Calculated properties

SiH8 (space group I-4m2), at 1 GPa / LDA / calculated bandgap 5.62 eV